Computed values

At the LAK with a full core hole on r2SCAN geometries level, an O atom (of a hydroxyl; neighbours Ga at 1.86 Å (which has 4 O), Zn at 1.92 Å (4 O); H at 0.982 Å; 0.98 Å from the defect) at interstitial H (charge +1; as a hydroxyl; nearest metals Ga at 2.4 Å, Zn at 2.4 Å, In at 3.1 Å, Ga at 3.3 Å and Ga at 3.3 Å) in a-InGaZnO₄ at a low density of 5.24 g/cm³ (remark: such values missed their lab check; a learned potential made the glass) shows an O K-edge absorption onset shift relative to the same atom without the defect of 1.87 eV and an O K-edge absorption centroid shift relative to the same atom without the defect of 1.07 eV.